Simulation summary

r²SCAN predicts that Ni3ZnB2 (space group C2/m) has a Ni 3d PDOS at E_F (states/eV/Ni atom) of 0.39, a Zn 3d PDOS at E_F (states/eV/Zn atom) of 0.008 and a B 2p PDOS at E_F (states/eV/B atom) of 0.19.

r²SCAN gives Rh₃AuZn₄ (space group Pmmm, No. 47) a 44 component of the elastic stiffness tensor in Voigt notation of 58.8 GPa, a 55 component of the elastic stiffness tensor in Voigt notation of 99.3 GPa and a 66 component of the elastic stiffness tensor in Voigt notation of 102 GPa.

r²SCAN gives Sr2Mg3Ir2 (space group C2/m) a nearest-neighbour Mg–Ir distance of 2.69 Å and a nearest-neighbour Sr–Ir distance of 3.11 Å.

r²SCAN gives Zr₂MnIr (space group P4/mmm, No. 123) a (ρλ)_max (worst transport axis) of 9.36 ×10⁻¹⁶ Ω m² and a degree of transport spin polarisation of 26 %.

r²SCAN gives Ru₂Zn₆Ga (space group C2/m, No. 12) a formation energy of -0.13 eV/atom.

r²SCAN gives Ti₄CuSnC₂ (space group P6̄m2, No. 187) a saturation magnetic polarisation J_s of 0.072 T and a spin polarisation at the Fermi level of -20 %.

r²SCAN gives K₂BaCeO₄ (space group P2/m, No. 10) an energy spacing of the two uppermost valence bands of 0.13 eV.

r²SCAN predicts that hexagonal CoNiP (remark: metallic, and in good metals electrons carry most of the heat) has a Pugh ratio (K/G) of 2.42, a longitudinal elastic wave velocity (v_l) of 6.86 km/s, a shear-wave speed c_s of 3.54 km/s, an average sound velocity of 3.96 km/s, a T_D of 538 K and a lower limit of lattice thermal conductivity of 1.6 W/(m·K).